First-principles data

trigonal Co$_{2}$PdSi$_{2}$ in P3m1, trigonal (using the Co$_{2}$NiSi$_{2}$ cell parameters) was studied in GGA-PBEsol, where its ⟨d$_{NN}$⟩ equals 2.278 Å and its mean radius of the first coordination shell around the palladium site equals 2.398 Å.